Simulation summary

Ir3NiSi2 (P-4m2, #115), Ge_Si center, 1 in 8 by LDA → electronic density of states near the Fermi level (within about 0.4 eV) 0.653 states/eV per atom
CoCuNiO4 (Imma, #74), N_O center (next to 1 Co, 1 Cu and 2 Ni), 1 in 16 by r2SCAN → lattice parameter along the a axis 5.657 Å, b lattice parameter 5.745 Å, cell length c 8.029 Å, avg. dopant–NN distance (4 neighbors) 1.867 Å, volumetric strain based on volume per atom 0.167 %
MnS4Sn, neutral Vac_Mn center in a sheet, 36-atom cell by r2SCAN → net spin magnetisation per cell 11 Bohr magnetons, max. atomic spin moment m_s 3.176 Bohr magnetons
WAl5 (P6322), Si substituting for W, 1 in 8 by rev-vdW-DF2 → electronic density of states near the Fermi level (within about 0.4 eV) 0.302 states/eV per atom
Al3CuRu (I4mm, #107) by LDA (remark: doubtful: it includes the strain energy of another functional's geometry) → E_f -0.43 eV atom⁻¹
BNi3Zn2 (C2/m, #12), P_B center, 1 in 6 by r2SCAN → electronic density of states near the Fermi level (within about 0.4 eV) 0.401 states/eV per atom
HfIn2Se3 (P2_1/m, #11), Pb_In center (6-fold site), 1 in 8 by PET-MAD-S 1.6 (machine-learned potential) (remark: doubtful: it includes the strain energy of another functional's geometry) → substitution energy E_sub 0.36 eV
(001) Ca2F8Rh surface (C2/m, #12), 4.2 Å film by r²SCAN+D3(BJ) → max. atomic spin moment m_s 0.632 Bohr magnetons